Computed values

According to HSE, a neutral As antisite on the In site (site 3 of 7) in rhombohedral In7PAs4Sb2 (R3m, rhombohedral) (42-atom supercell, referenced to the pure elements) (remark: doubtful: it includes the strain energy of another functional's geometry) has a formation energy E_f of 1.3 eV.

According to optB88-vdW, a neutral Zn vacancy defect in rhombohedral AlZnCu2Sc4 (R-3m, rhombohedral) (32-atom supercell, referenced to the pure elements) (remark: doubtful: it includes the strain energy of another functional's geometry) has a formation energy E_f of 1.4 eV.